Calculated properties

When thermal ALD of TiSi$_2$ with Ti(C$_6$H$_6$)$_2$ precursor followed by SiH$_3$N(CH$_3$)$_2$ co-reactant on TiSi$_2$(021) (C49 phase, Si termination, a < c < b) (doses: 10 Pa for 2 s then 100 Pa for 10 s, with 5 s purges) is calculated with a mean-field microkinetic model on rev-vdW-DF2 (worse than guessing on published processes) (remark: this model missed its lab check; growth from the precursor alone may be false; the model has no sink for the precursor's carbon, so any that stays limits growth; no growth of TiSi2, with solid C favoured; that may be false, as this functional puts deposition too far uphill; the lack of growth may be false, as a ligand can't leave in the model), the net areal density of Si atoms added per cycle at 100 °C is 0.00 atoms/nm², the net areal density of Ti atoms added per cycle at 100 °C is 0.00 atoms/nm², the net areal density of Si atoms added per cycle at 200 °C is 0.00 atoms/nm², the net areal density of Ti atoms added per cycle at 200 °C is 0.00 atoms/nm², the net areal density of Si atoms added per cycle at 300 °C is 0.00 atoms/nm² and the net areal density of Ti atoms added per cycle at 300 °C is 0.00 atoms/nm².